Calculations on C on Si's site next to S on C's site in 4H-SiC in P63mc with hybrid DFT (HSE06) (remark: C_Si–S_C can rearrange into a lower defect; shallow levels aren't counted) yield a lowest stable charge state of 0 e.